Computed values

1. orthorhombic Fe3O5Sr2 [#71]: BEEF-vdW DOS near EF (about ±0.2 eV) 0.381 states/eV per atom, spin polarization near EF -75.72 %, largest atomic spin magnetic moment 3.440 μB
2. La2PdAs2 [P63/mmc]: AM05 DOS near EF (about ±0.2 eV) 0.228 states/eV per atom
3. hexagonal BFe6Ge2 [#189]: LDA DOS near EF (about ±0.2 eV) 0.743 states/eV per atom, spin polarization near EF -36.81 %, largest atomic spin magnetic moment 2.107 μB
4. cubic AlNbRh4 [#216]: PBEsol DOS near EF (about ±0.2 eV) 0.838 states/eV per atom, G_VRH 79.02 GPa, E_Hill 213.2 GPa, C11 323.3 GPa, C12 191.9 GPa, C44 89.40 GPa
5. monoclinic CaLaTe4Y2 [#10], -0.8% [001] uniaxial strain: BEEF-vdW DOS near EF (about ±0.2 eV) 0.600 states/eV per atom, E_strained − E_unstrained 0.273 meV atom⁻¹, longitudinal stress in uniaxial tension (+) or compression (−) -0.338 GPa
6. Ta3Bi4 [I4/mmm]: PBEsol DOS near EF (about ±0.2 eV) 0.902 states/eV per atom
7. tetragonal GaIn2Zr3 [#123], -1.5% [100] uniaxial strain: HSE06 DOS near EF (about ±0.2 eV) 0.549 states/eV per atom, E_strained − E_unstrained 2.651 meV atom⁻¹, longitudinal stress in uniaxial tension (+) or compression (−) -2.763 GPa
8. cubic Co2MnPb [#225], -1.5% [001] uniaxial strain: r²SCAN DOS near EF (about ±0.2 eV) 0.641 states/eV per atom, Fermi-surface average of vF 3.978 10⁵ m/s, spin polarization near EF -24.08 %, largest atomic spin magnetic moment 3.583 μB, E_strained − E_unstrained 1.163 meV atom⁻¹, longitudinal stress in uniaxial tension (+) or compression (−) -1.923 GPa